r²SCAN+rVV10 predicts that a periodic (110) heterostructure of alternating B1-phase MgO and CaO layers (2 and 2 cation planes in turn, stress-free, space group Pmmn) (remark: not checked against measurements) has an effective coordination number of Ca of 5.9, a largest displacement of Ca from its ideal site of 0.06 Å and a largest displacement of O from its ideal site of 0.15 Å. HSE06 on r²SCAN geometries gives an In atom (bonded to 5 O and 1 H; to 6 O without the defect; 2.28 Å from the defect) at an O vacancy holding one H (charge +1; as H on metal; the missing O was bonded to 1 In, 1 Ga and 2 Zn; nearest metals Zn at 1.9 Å, Zn at 1.9 Å, In at 2.3 Å, Ga at 2.9 Å and Ga at 3.6 Å) in amorphous multicomponent oxide with In, Ga and Zn cations in a mole ratio of 1:1:2 (remark: such values missed their lab check, which had only other elements; a learned potential made the glass) a quadrupole coupling C_Q of ¹¹⁵In of -410 MHz. r²SCAN with HSE06 band edges predicts that Ru(i) in Ta3N5 (Cmcm) (remark: a lower state may be missing; such peaks were too low in GaN) has an emission peak if radiative (hole capture at charge +1) of 0.52 eV. DD-PBE0 on HSE06 geometries predicts that a vacancy of Ga in wurtzite GaN (P63mc) (charge 0, spin 3/2, about C3v symmetry, nucleus: Ga with 4 N at 1.94 to 1.96 Å, 4.93 Å from the atom with the most spin) (remark: the isotropic part lacks core polarization) has an isotropic ⁶⁹Ga hyperfine coupling a of -2.81 MHz and an axial ⁶⁹Ga hyperfine coupling b (A∥ = a + 2b) of -0.05 MHz. ωB97X-D3(BJ) predicts that gaseous WO(NH2)⁻ (triplet, anion of: amidooxotungsten) (remark: a ground state's spin is unsure) has a W-O distance of 1.727 Å, a W-N distance of 2.007 Å and a N-W-O angle of 143 degrees. rev-vdW-DF2 gives the reaction Ti(CH3)Cl3* → Ti(CH2)Cl3* + H* on N/Ti-terminated TiN(100) (remark: this method puts whole depositions too far uphill) a reaction energy (each species adsorbed separately) of 1.05 eV. scalar-relativistic r²SCAN gives a free pair of neutral nickel and technetium atoms (head-on approach along the lowest potential curve found, at the stated c.m. energy) (remark: not checked against measurements) a distance of closest approach (at 1000 eV) of 0.603 Å and a distance of closest approach (at 3000 eV) of 0.4267 Å. r²SCAN gives an extra Li atom in amorphous ZrO2 (charge +1, mean over cells' lowest sites) (remark: this method missed its lab check; a learned potential made the glass) a distance from Li to its nearest atom of 2.00 Å. CCSD(T)//ωB97X-D3(BJ) gives the electron-induced heterolytic cleavage AlF3(C2H4) → AlF2(C2H4)⁺ + F⁻ in the gas phase (remark: not checked against measurements) a thermochemical threshold energy at 0 K of 10.36 eV. r²SCAN+rVV10 predicts that a surface O atom (bonded to H and 2 Zr; 0.1 Å above the adsorbate-free surface's top heavy atom) beside reacted acetylacetone (enol) (split into C5H7O2 (on Zr) and H (on O)) on clean (-111) face of ZrO2 in the monoclinic phase (surface coverage 0.75 nm⁻²) (remark: other products may be lower) has a bond length O-H of 0.97 Å, a shortest bond length O-Zr of 2.18 Å and a longest bond length O-Zr of 2.22 Å. CCSD(T)//ωB97X-D3(BJ) predicts that the gas-phase dissociative electron attachment e⁻ + SiF3(SH) → SiF2(SH)⁻ + F (remark: not checked against measurements) has a thermochemical threshold energy at 0 K of 4.59 eV. r²SCAN+rVV10 predicts that an inhibitor layer of trichloro(propyl)silane (bound by Si(nPr)Cl3 → SiC3H7* + 3 Cl*) on bare W(110) (1.48 nm² cell) (remark: this method missed its lab check on layers' densities and losses) has a reaction energy per added molecule (from 0 to 0.7 per nm²) of -5.49 eV, a reaction energy per added molecule (from 0.7 to 1.3 per nm²) of -5.22 eV and a reaction energy per added molecule (from 1.3 to 2 per nm²) of -3.80 eV. rev-vdW-DF2//r²SCAN+rVV10 predicts that the reaction BCl3(g) + H* → BCl2* + HCl(g) (exchange with a surface group; the two bonds swap partners) at a surface Ge atom on hydrogen-passivated germanium (110) surface (cell cross-section 1.36 nm² parallel to the surface) (remark: not checked against measurements) has an adsorption energy before reaction (negative if bound) of -0.27 eV, a reaction energy (from the separated reactants to the separated products) of 0.69 eV, a reaction energy (from the separated reactants to the adsorbed products, before desorption) of 0.56 eV and a desorption energy of the gaseous product of 0.14 eV. HSE06 on r²SCAN geometries predicts that an O atom (bonded to 3 In and 1 Zn; 2.70 Å from the defect) at interstitial H (charge -1; as H on metal; nearest metals Zn at 1.7 Å, In at 1.8 Å, In at 2.4 Å, In at 3.1 Å and Zn at 3.6 Å) in amorphous multicomponent oxide with In, Ga and Zn cations in a mole ratio of 2:1:2 (remark: such values missed their lab check; a learned potential made the glass; usually not the lowest form at this charge) has a quadrupole coupling C_Q of ¹⁷O of -2.03 MHz. ωB97M(2)//PBE0-D3(BJ) gives the gas-phase reaction Co(acac)(C2H4)2 + H2 → CoH(C2H4)2 + Hacac (acac: acetylacetonato) (remark: not checked against measurements; a ground state's spin is unsure) a reaction enthalpy at 298 K of 161.9 kJ/mol. harmonic transition-state theory on optB88-vdW//rev-vdW-DF2 predicts that the reaction cyclo[C(C)CHCHCHCH]* → CHCHCHC(C)CH* on Ni-terminated δ-Ni2Si(100) (axes b < a < c) (remark: the same calculation in rev-vdW-DF2 missed its lab check on barriers) has a log10 of the forward rate constant in s⁻¹ (200 °C) of -3.4, a log10 of the forward rate constant in s⁻¹ (300 °C) of -0.5, a log10 of the forward rate constant in s⁻¹ (400 °C) of 1.5 and a log10 of the backward rate constant in s⁻¹ (300 °C) of 5.1.